According to HSE, V3MoRu12 (Imm2) (remark: doubtful: it includes the strain energy of another functional's geometry) has an energy of mixing ΔE_mix (reference states: VRu3 and MoRu3, both in space group P63/mmc) of 0.317 meV/atom.
At the HISS level, VMo3Ru12 (Imm2) (remark: doubtful: it includes the strain energy of another functional's geometry) shows an energy of mixing ΔE_mix (reference states: VRu3 and MoRu3, both in space group P63/mmc) of 12.61 meV/atom.
At the PET-OMAD-S (machine-learned potential) level, VMoRu6 (Amm2) shows an energy of mixing ΔE_mix (reference states: VRu3 and MoRu3, both in space group P63/mmc) of 3.414 meV/atom.